First-principles data

Within HSE06, sodium yttrium oxide (241̄) in No. 15 (outermost layer NaYO₂, subsurface NaYO₂, from the bulk band edges) is found to have an EA of -0.40 eV.

C₁₀H₁₂CuN₄O₄ (010) in No. 14 (outermost layer H, subsurface C, H, C, H, C and N, from the bulk band edges) was studied in HSE06, where its EA equals 1.67 eV.